First-principles data

Q: What does r²SCAN give for K4SnSb2F14 (space group P-1)?
A: The average QTAIM atomic volume of K is 19.0 Å³, the average QTAIM atomic volume of Sn is 9.3 Å³, the average QTAIM atomic volume of Sb is 19.8 Å³ and the average QTAIM atomic volume of F is 15.4 Å³.

Task: estimate the r2SCAN+rVV10 result for C12H10Br2Se2 (space group P21).
Answer: average QTAIM atomic volume of C 11.5 Å³, average QTAIM atomic volume of H 6.5 Å³, average QTAIM atomic volume of Se 24.5 Å³ and average QTAIM atomic volume of Br 36.9 Å³

Task: estimate the r²SCAN result for ZrPdAuZn (space group F-43m).
Answer: average QTAIM atomic volume of Zr 13.1 Å³, average QTAIM atomic volume of Pd 19.6 Å³, average QTAIM atomic volume of Au 22.3 Å³ and average QTAIM atomic volume of Zn 13.3 Å³

Q: What does r2SCAN+rVV10 give for Ba3InN (space group C2/m)?
A: The average QTAIM atomic volume of Ba is 31.8 Å³, the average QTAIM atomic volume of In is 62.7 Å³ and the average QTAIM atomic volume of N is 18.0 Å³.

Q: What does r²SCAN give for Fe2Al (space group C2/m)?
A: The average QTAIM atomic volume of Fe is 14.1 Å³ and the average QTAIM atomic volume of Al is 9.3 Å³.

Q: What does r²SCAN give for CaBe2Ge2-type LaPt2Ge2?
A: The average QTAIM atomic volume of La is 20.9 Å³, the average QTAIM atomic volume of Pt is 22.7 Å³ and the average QTAIM atomic volume of Ge is 15.5 Å³.

Q: What does r²SCAN give for Ti3MoAl (space group Cmcm)?
A: The average QTAIM atomic volume of Ti is 12.9 Å³, the average QTAIM atomic volume of Mo is 23.9 Å³ and the average QTAIM atomic volume of Al is 18.1 Å³.

Task: estimate the r2SCAN+rVV10 result for gamma-(NH4)2SiF6.
Answer: average QTAIM atomic volume of N 13.1 Å³, average QTAIM atomic volume of H 2.4 Å³, average QTAIM atomic volume of Si 2.3 Å³ and average QTAIM atomic volume of F 13.7 Å³

Q: What does r²SCAN give for Mg4Ni3Sn8 (space group P-4m2)?
A: The average QTAIM atomic volume of Mg is 6.7 Å³, the average QTAIM atomic volume of Ni is 18.1 Å³ and the average QTAIM atomic volume of Sn is 30.2 Å³.

Q: What does r²SCAN give for Ag2HfSn (space group P4/mmm)?
A: The average QTAIM atomic volume of Ag is 19.8 Å³, the average QTAIM atomic volume of Hf is 15.6 Å³ and the average QTAIM atomic volume of Sn is 23.6 Å³.

Q: What does r2SCAN+U give for Rb2KCrF6 (space group Fm-3m)?
A: The average QTAIM atomic volume of Rb is 26.4 Å³, the average QTAIM atomic volume of K is 17.2 Å³, the average QTAIM atomic volume of Cr is 7.4 Å³ and the average QTAIM atomic volume of F is 15.6 Å³.

Q: What does r²SCAN give for MgZnS2 (space group P-4m2)?
A: The average QTAIM atomic volume of Mg is 6.2 Å³, the average QTAIM atomic volume of Zn is 13.5 Å³ and the average QTAIM atomic volume of S is 32.3 Å³.

Q: What does r2SCAN+rVV10 give for C8H6Br2N2S (space group Pca21)?
A: The average QTAIM atomic volume of C is 9.5 Å³, the average QTAIM atomic volume of H is 5.9 Å³, the average QTAIM atomic volume of N is 15.6 Å³, the average QTAIM atomic volume of S is 26.5 Å³ and the average QTAIM atomic volume of Br is 34.2 Å³.

Q: What does r²SCAN give for Ta4CoCu (space group P4/mcc)?
A: The average QTAIM atomic volume of Ta is 16.3 Å³, the average QTAIM atomic volume of Co is 14.0 Å³ and the average QTAIM atomic volume of Cu is 14.7 Å³.

Q: What does r²SCAN give for Ba2Pd4AuSb3 (space group P-4m2)?
A: The average QTAIM atomic volume of Ba is 25.6 Å³, the average QTAIM atomic volume of Pd is 21.8 Å³, the average QTAIM atomic volume of Au is 23.9 Å³ and the average QTAIM atomic volume of Sb is 25.8 Å³.

Task: estimate the r²SCAN result for AgAuF (space group P3m1).
Answer: average QTAIM atomic volume of Ag 15.1 Å³, average QTAIM atomic volume of Au 18.5 Å³ and average QTAIM atomic volume of F 11.2 Å³

Q: What does r²SCAN give for La2Ag3 (space group Cmcm)?
A: The average QTAIM atomic volume of La is 25.8 Å³ and the average QTAIM atomic volume of Ag is 26.8 Å³.

Q: What does r²SCAN give for Hf3VFe4 (space group P4/mmm)?
A: The average QTAIM atomic volume of Hf is 14.0 Å³, the average QTAIM atomic volume of V is 11.5 Å³ and the average QTAIM atomic volume of Fe is 16.7 Å³.

Q: What does r²SCAN give for V2Ni9Si (space group P4/mmm)?
A: The average QTAIM atomic volume of V is 9.1 Å³, the average QTAIM atomic volume of Ni is 11.1 Å³ and the average QTAIM atomic volume of Si is 11.2 Å³.

Q: What does r2SCAN+rVV10 give for C6H14Mo2N2O8S4Zn (space group P21)?
A: The average QTAIM atomic volume of S is 27.3 Å³.

Task: estimate the r²SCAN result for Mg2NiIn2 (space group I41/amd).
Answer: average QTAIM atomic volume of Mg 7.5 Å³, average QTAIM atomic volume of Ni 22.2 Å³ and average QTAIM atomic volume of In 32.4 Å³

Q: What does r²SCAN give for Th4P3N2 (space group C2/m)?
A: The average QTAIM atomic volume of Th is 21.4 Å³, the average QTAIM atomic volume of P is 29.0 Å³ and the average QTAIM atomic volume of N is 14.1 Å³.

Task: estimate the r²SCAN result for MgCo4Ga5 (space group P4/mmm).
Answer: average QTAIM atomic volume of Mg 6.5 Å³, average QTAIM atomic volume of Co 12.1 Å³ and average QTAIM atomic volume of Ga 14.9 Å³

Task: estimate the r²SCAN result for FeIrP (space group F-43m).
Answer: average QTAIM atomic volume of Fe 10.1 Å³, average QTAIM atomic volume of Ir 17.9 Å³ and average QTAIM atomic volume of P 12.0 Å³

Q: What does r²SCAN give for BaCuSi2 (space group Pmmn)?
A: The average QTAIM atomic volume of Ba is 28.0 Å³, the average QTAIM atomic volume of Cu is 16.4 Å³ and the average QTAIM atomic volume of Si is 21.4 Å³.

Task: estimate the r²SCAN result for ZrRhGa2 (space group Cmcm).
Answer: average QTAIM atomic volume of Zr 14.6 Å³, average QTAIM atomic volume of Rh 19.9 Å³ and average QTAIM atomic volume of Ga 15.6 Å³

Q: What does r²SCAN give for ScMg2Al (space group Cmcm)?
A: The average QTAIM atomic volume of Sc is 14.7 Å³, the average QTAIM atomic volume of Mg is 9.8 Å³ and the average QTAIM atomic volume of Al is 44.8 Å³.

Q: What does r2SCAN+rVV10 give for demicheleite-(Cl) (BiSCl)?
A: The average QTAIM atomic volume of Bi is 22.1 Å³, the average QTAIM atomic volume of S is 26.0 Å³ and the average QTAIM atomic volume of Cl is 29.1 Å³.

Q: What does r2SCAN+U give for Mg2NbVO6 (space group R3)?
A: The average QTAIM atomic volume of Mg is 4.7 Å³, the average QTAIM atomic volume of Nb is 8.9 Å³, the average QTAIM atomic volume of V is 8.0 Å³ and the average QTAIM atomic volume of O is 13.2 Å³.

Q: What does r2SCAN+rVV10 give for C12H15NO6 (space group P21)?
A: The average QTAIM atomic volume of C is 8.4 Å³, the average QTAIM atomic volume of H is 5.9 Å³, the average QTAIM atomic volume of O is 16.1 Å³ and the average QTAIM atomic volume of N is 13.6 Å³.

Q: What does r²SCAN give for Ca4MgAu5 (space group P4/mmm)?
A: The average QTAIM atomic volume of Ca is 13.6 Å³, the average QTAIM atomic volume of Mg is 6.4 Å³ and the average QTAIM atomic volume of Au is 32.4 Å³.

Task: estimate the r²SCAN result for Na15SnGe8P (space group Cmcm).
Answer: average QTAIM atomic volume of Na 11.4 Å³, average QTAIM atomic volume of Sn 85.5 Å³, average QTAIM atomic volume of Ge 38.8 Å³ and average QTAIM atomic volume of P 56.1 Å³